## erbium aluminate in Pnma
r²SCAN results
r2SCAN electronic dielectric constant: 3.78

## SnSr₄N₄ in P2₁/c
r²SCAN results
r2SCAN electronic dielectric constant: 6.02